Simulation summary

## zinc blende GaN co-doped with 4.17% Zn and 4.17% Si on the cation sites, no applied stress, one SQS realization with cell contents Ga44Zn2Si2N48
r2SCAN+rVV10 results
CN_eff(N): 3.9
average length of bonds to N: 1.933 angstrom

## bare Rh(111), Mg atom (in C5H5Mg; bonded to 5 C, and to 3 Rh of the surface) of reacted MgCp2 (split into C5H5Mg (on Rh) and C5H5 (on Rh)), coverage 1.01 per nm²
r2SCAN ΔSCF on r2SCAN+rVV10 geometries results
remark: its lab check passed, but had no case like this; its calibration, in a metal, may not carry over; other products may be lower
E_B(Mg 2p3/2) (E_F = 0, calibrated to one experimental line): 49.49 eV